Calculated properties

Crystal  Symmetry  Method  Energy relative to competing phases [meV/atom]  Cohesive energy per atom [eV atom⁻¹]  DOS(EF) [per eV per atom]
Sn4C  P-3m1  r2SCAN meta-GGA  65  4.07  0.12